| compound | space group | case | method | remark | result |
|---|---|---|---|---|---|
| rhombohedral rubidium calcium chloride (RbCaCl3) | R3c | (11-20) facet, 15.1 Å film | PBEsol+D3 | doubtful: it includes the strain energy of another functional's geometry | surface energy 0.44 J/m2 |
| Sr4BiTe2Br | I4/mmm | (100) surface, 9.9 Å film | hybrid DFT (HSE06) | - | ionization potential 3.82 eV |
| trigonal Zr2HfSe3Te3 | P3m1 | - | rev-vdW-DF2 | - | density of states within about 0.4 eV of the Fermi level 0.254 states/eV per atom |
| orthorhombic Cu3Pd4Pt | Pmma | - | DFT (r2SCAN) | - | density of states within about 0.4 eV of the Fermi level 0.858 states/eV per atom |
| rhombohedral Ba4N2HBr | R-3m | neutral V_Ba (6-fold site), 32-atom cell, from the pure elements | DFT (r2SCAN) | - | formation energy 3.84 eV |
| Cr2Ag2SbS6 | C2/m | (010) surface, 5.4 Å film | DFT (LDA) | - | electron affinity 5.22 eV |
| orthorhombic Nb3As2P | Imm2 | (010) facet, 5.1 Å film | hybrid DFT (HSE06) | doubtful: it includes the strain energy of another functional's geometry | surface energy 2.83 J/m2 |
| RuNi2Cu2 | R-3m | (10-11) surface, 8.8 Å film | r2SCAN+SOC | - | work function 4.69 eV |
| rhombohedral CrTa7 | R-3m | neutral V_Ta (site 1 of 3), 32-atom cell | v2-sregTM | - | density of states within about 0.4 eV of the Fermi level 1.188 states/eV per atom |
| cubic Al2CuPd | Fm-3m | Ni_Pd, 1 in 8 | WC | doubtful: it includes the strain energy of another functional's geometry | substitution energy 0.46 eV |
| Ru2GaP | P4/mmm | - | HLE17 | - | density of states within about 0.4 eV of the Fermi level 0.310 states/eV per atom |
| monoclinic Pd2WNbSi2 | P21/m | (010) facet, 7.4 Å film | DFT-PBEsol | - | work function 4.63 eV |
| orthorhombic Mg8Sb3AsN2 | Amm2 | - | DFT (r2SCAN) | - | density of states within about 0.4 eV of the Fermi level 0.389 states/eV per atom; energy of mixing from Mg4Sb2N and Mg4As2N in the I4/mmm structure 12.10 meV/atom |
| hexagonal BiCuBa | P-6m2 | (11-20) facet, 9.3 Å film | r2SCAN+SOC | - | ionization potential 3.17 eV |
| Nb2W2O11 | R-3m | - | PET-OMat-S+D3(BJ) (machine-learned potential) | - | volume 16.3 Å³/atom |
| trigonal Bi2Hg | P-3m1 | (10-10) facet, 7.8 Å film | v2-sregTM | - | work function 4.18 eV |